r2SCAN+rVV10 run on clean GaAs(110) surface under +3.0% in-plane strain, reaction PH3(g) → PH2* + H* (dissociative adsorption; PH2 goes to the Ga atom and H to the As atom) at two bonded surface atoms (bare Ga and bare As), 1.44 nm² surface cell finished: formed P-Ga bond length in the final state (FS) = 2.33 angstrom, formed H-As bond length in the final state (FS) = 1.51 angstrom